Task: estimate the HISS result for an O vacancy near the interface of SiO2 on the polar faces of 4H-SiC (model 3) (0.8 Å into the amorphous SiO2 from interface 1, the Si face, (0001), of 4H-SiC against SiO2) (remark: one site in one model; one charge is only metastable; the same calculation in HSE06 missed its lab check).
Answer: Et − Ev (+1/0), 4H-SiC -0.85 eV